First-principles data

ZrMo2Se8 (space group P-3m1) by r2SCAN => calculated band gap 0.36 eV
Pb2ZnS2Se (space group Cmc2_1), -1.5% biaxial strain in the (001) plane, other dimensions held by PET-OMAD-S (machine-learned potential) => strain energy 3.698 meV/atom, average in-plane stress (σ_xx + σ_yy)/2 (tensile > 0) -1.491 GPa
Y3GaO (space group Pm-3m) by PBEsol => Poisson's ratio from the Hill-averaged bulk and shear moduli 0.255, longitudinal wave speed c_L in a polycrystal 5.325 km s⁻¹, S-wave velocity of the polycrystalline material 3.052 km s⁻¹, elastic-constant Debye temperature T_D 371.9 K
PbTi2RuO6 (space group Fm-3m), at 8 GPa by rev-vdW-DF2+SOC (remark: doubtful: a missing or small moment may come from starting with too little spin, or none) => net spin moment 0.00 μB per atom
HfZrPt2Pd4 (space group P4/mmm), +0.8% biaxial strain in the (110) plane by r2SCAN (remark: doubtful: the average over energy may be far from the value at the Fermi level itself, and can even change the other way) => DOS near E_F (about ±0.2 eV) 0.264 states/eV per atom
HfZrZn2Ga4 (space group I4/mmm), +0.5% biaxial strain in the (110) plane by r2SCAN => DOS near E_F (about ±0.2 eV) 0.241 states/eV per atom, strain energy 0.563 meV/atom, average in-plane stress (σ_xx + σ_yy)/2 (tensile > 0) 1.217 GPa
CeAs5 (space group P2_1/m), at 3 GPa by PBEsol => V/N 20.6 Å^3/atom
La2SbSe (space group P4/mmm) by TM => DOS near E_F (about ±0.4 eV) 0.444 states/eV per atom
CrCo3 (space group Pmmm) by PBEsol => S-wave velocity of the polycrystalline material 3.841 km s⁻¹, elastic-constant Debye temperature T_D 586.4 K
Mn6ZnGe (space group P-6m2) by HSE06 => E_form 0.03 eV per atom
Ba4Nb2O9 (space group P6_3/m) by vdW-DF-C09 (remark: doubtful: it includes the strain energy of another functional's geometry) => E_form -3.21 eV per atom
K2PdHg2Cl8 (space group C2/m), +1.5% biaxial strain in the (100) plane by GLLB-SC (remark: doubtful) => m_h* (harmonic average over directions) 3.523 m_e
Cu3Au-type HfIr3, at 2 GPa by r2SCAN => C44 228.6 GPa, Poisson's ratio from the Hill-averaged bulk and shear moduli 0.265, longitudinal wave speed c_L in a polycrystal 5.119 km s⁻¹, S-wave velocity of the polycrystalline material 2.895 km s⁻¹, elastic-constant Debye temperature T_D 386.8 K
Sc4Co2NiZn (space group R-3m), +4.5% uniaxial strain along [1-100] by HSE06 => calculated band gap 0.00 eV
Zr3Hf2TiGe2P (space group Amm2), Amm2 order with 33% unlike pairs by optPBE-vdW => DOS near E_F (about ±0.4 eV) 0.476 states/eV per atom
RbTlRuF6 (space group F-43m) by PBEsol => V/N 17.2 Å^3/atom